DFT results

Q: What does RPBE + transition-state theory with r2SCAN vibrations give for MoSi₂ (space group I4/mmm) (0.2 at.% excess Si) (remark: the same calculation in r2SCAN missed its lab check on diffusion in compounds; a lower path may exist; may not be converged with the cell's size)?
A: The activation energy for net-transport (non-tracer) diffusion of Mo along the c axis at 300 °C is 6.11 eV, the log10 of the mass-transport (non-tracer) diffusion coefficient of Mo along the c axis in cm²/s at 100 °C is -84.7, the log10 of the mass-transport (non-tracer) diffusion coefficient of Mo along the c axis in cm²/s at 300 °C is -55.9 and the log10 of the mass-transport (non-tracer) diffusion coefficient of Mo along the c axis in cm²/s at 400 °C is -47.9.

Q: What does r2SCAN with HSE06 band edges give for Ca on Cd's site in zinc-blende CdS (space group F-43m)?
A: The only stable charge state q is 0.00 e.

Task: estimate the PW6B95-D3(BJ)//ωB97X-D3(BJ) result for the gas-phase reaction WHF₅ + H₂ → WH₂F₄ + HF (remark: the same calculation in ωB97M-V missed its lab check on transition metals' reaction enthalpies).
Answer: molar reaction enthalpy ΔrH at T = 298 K 78.9 kJ mol⁻¹

Q: What does HSE06 on r2SCAN geometries give for an H atom (neighbours Zn at 1.69 Å (which has 3 O), Ga at 1.78 Å (4 O), Zn at 2.24 Å (4 O); nearest O at 2.51 and 2.60 Å) at interstitial H (charge -1; as H on metal; nearest metals Zn at 1.7 Å, Ga at 1.8 Å, Zn at 2.2 Å, Zn at 3.0 Å and Zn at 3.1 Å) in amorphous gallium zinc oxide with an atomic Ga:Zn ratio of 1:5 (remark: such values missed their lab check, which had only other elements; a learned potential made the glass; usually not the lowest form at this charge)?
A: The ²H quadrupole coupling C_Q (eQV_zz/h) is 0.061 MHz and the asymmetry ηQ of the quadrupole coupling tensor is 0.39.

Task: estimate the HSE06 on r2SCAN geometries result for an O atom (bonded to 1 In, 1 Ga and 1 Zn at 1.85 to 2.17 Å) in amorphous 3:2:1 indium-gallium-zinc oxide (defect-free, quenched sample 6) (remark: such values missed their lab check; a learned potential made the glass).
Answer: NQCC C_Q for ¹⁷O 5.03 MHz

Q: What does ωB97M-V/SMD//B3LYP-D4 give for splitting of Si(CH₃)(OH)₂–OSiH₃ (a cluster mimicking low-k organosilica) at the Si–O bond by F⁻ in water (4 further explicit waters, etchant at 1 mol/L, associative path) (remark: this method missed its lab check)?
A: The relative electronic energy of the pre-reactive complex (separated reactants set to zero) is -56.4 kJ mol⁻¹, the electronic energy of the Si–F bond-forming first transition state with respect to the separated reactants is -28.6 kJ mol⁻¹, the electronic energy ΔE of the addition intermediate referenced to the free reactants is -38.0 kJ mol⁻¹, the electronic energy of the second saddle point (Si-O breaking) relative to the separated-reactant asymptote is -14.4 kJ mol⁻¹ and the ΔE_elec of the product complex vs. separated reactants is -37.2 kJ mol⁻¹.

Task: estimate the r2SCAN on r2SCAN+rVV10 geometries result for a Zr atom (in C4H13N2OZr; bonded to O and 2 N, and to 2 O of the surface) of the adsorbed product of the step O-Zr(NMe2)3* + H2O → O-Zr(NMe2)2(OH)* + HNMe2 (earlier: Zr(NMe2)4 binds at O-H and loses NMe2 as HNMe2) on hydroxylated monoclinic HfO₂ (1̄11) facet with 2.3 terminal OH and 2.3 μ-OH groups per nm² (coverage 0.76 per nm²) (remark: the product may have lower forms).
Answer: Q_Bader of Zr (ground state) 2.50 e, Bader charge on Zr in the core-hole state, including the charge of the hole 2.49 e and ΔN_Bader of the adsorbate (core-hole state minus ground state, overestimates charge transfer) 0.43

Q: What does r2SCAN ΔSCF on r2SCAN+rVV10 geometries give for a surface O atom (bonded to 3 La, and to Zr of the adsorbate; 0.4 Å below the adsorbate-free surface's top heavy atom) beside the adsorbed product of the step O-Zr(C5H5)(NMe2)2* + H2O → O-Zr(C5H5)(NMe2)(OH)* + HNMe2 (earlier: ZrCp(NMe2)3 binds at O-H and loses NMe2 as HNMe2) on hydroxylated hexagonal La2O3(0001), with 10.0 OH per nm² (coverage 0.83 per nm²) (remark: its lab check passed, but had no case like this; one of several forms of this termination; the surface is metastable, as it has a lower form; the product may have lower forms; a little less sure, as it converged slowly)?
A: The O 1s core-level binding energy (CLBE, from the surface's pre-adsorption vacuum level, aligned to one measured peak) is 532.29 eV.